{"formula": "Al8Co3", "sg": "C2/m", "case": "(100) surface plane, film thickness 8.0 Å", "xc": "PET-OMat-S (machine-learned potential)", "surface energy γ [J m-2]": 0.91}
{"formula": "BiSb3Se3Te3", "sg": "Cm", "xc": "LAK", "remark": "doubtful: the gap is so narrow that the bands may be crossed or inverted", "calculated lowest direct bandgap [eV]": 0.141}
{"formula": "Ge5Si7", "sg": "P1", "case": "Al on the Ge site (site 5 of 5), 1/10 substitution", "xc": "MACE-MPA-0 (machine-learned potential)", "energy of substitution [eV]": 0.45}
{"formula": "SnSi2Ge3", "sg": "P3m1", "case": "neutral Sn-on-Ge antisite (site 1 of 6), 48-atom cell, from the pure elements", "xc": "PET-OMat-S (machine-learned potential)", "formation energy [eV]": 0.20}
{"formula": "Y4P3S", "sg": "Pm-3m", "xc": "AM05", "remark": "doubtful: it includes the strain energy of another functional's geometry", "ΔE_mix vs. Fm-3m YS and Fm-3m YP [meV atom⁻¹]": -60.63}
{"formula": "CdZn2Mg2O5", "sg": "Cm", "xc": "PBEsol", "ΔE_mix vs. Cm Mg2Zn3O5 and Cm Mg2Cd3O5 [meV atom⁻¹]": 5.685}
{"formula": "ordered Hf0.5Zr0.5O2", "sg": "Pc", "case": "neutral vacant O site (site 1 of 4), 24 atoms per supercell", "xc": "LDA", "average displacement of first-nearest-neighbor atoms away from the defect site [Å]": -0.001, "largest displacement of a host atom [Å]": 0.065}
{"formula": "Y3NiPd2Al3", "sg": "P-6", "xc": "PBE", "D(E) averaged from about 0.4 eV below to about 0.4 eV above EF [states/eV per atom]": 0.685, "ΔE_mix vs. P-62m YPdAl and P-62m YNiAl [meV atom⁻¹]": 12.06}
{"formula": "NbTaLi2O6", "sg": "R3", "case": "neutral antisite Li on the Ta sublattice, 40 atoms per supercell", "xc": "PBE", "average displacement of first-nearest-neighbor atoms away from the defect site [Å]": 0.144, "largest displacement of a host atom [Å]": 0.257}
{"formula": "In3Ag2", "case": "(0001)-oriented slab, ~12 Å thick", "xc": "LDA", "vacuum work function [eV]": 4.33}
{"formula": "SnSi5", "sg": "P3m1", "case": "(11-20) surface plane, hydrogen-terminated film, 4.0 Å thick", "xc": "PET-MAD-S 1.6 (machine-learned potential)", "E_surf with the bulk solid and H2 molecules as reference states [J m-2]": 0.216}
{"formula": "BiSbSe2Te", "sg": "R3m", "case": "two-dimensional (2D) nanosheet, 2 ML", "xc": "MACE-MPA-0+D3(BJ) (machine-learned potential)", "cleaving energy [J m-2]": 0.40}
{"formula": "HgZnS2", "sg": "P63mc", "case": "Br substituting for S (next to 1 Hg and 3 Zn), 1 in 16", "xc": "LDA", "calculated electronic gap between occupied and empty levels [eV]": 0.000}
{"formula": "Hg2SSe", "sg": "Cm", "case": "(010) surface, 6.4 Å film", "xc": "PBEsol", "CBM depth below vacuum [eV]": 4.47}
{"formula": "ordered AlSe0.25S0.75", "sg": "P3m1", "case": "Pb on the Al site (site 1 of 4), 1/16 substitution", "xc": "r2SCAN+D3(BJ)", "calculated maximum bandgap in the neighbourhood of the Fermi energy [eV]": 1.045, "calculated electronic gap between occupied and empty levels [eV]": 0.000}
{"formula": "Zr3Se4Te2", "sg": "P3m1", "case": "neutral vacant Te site (site 1 of 2), 36 atoms per supercell", "xc": "rVV10", "average displacement of first-nearest-neighbor atoms away from the defect site [Å]": 0.068, "largest displacement of a host atom [Å]": 0.076}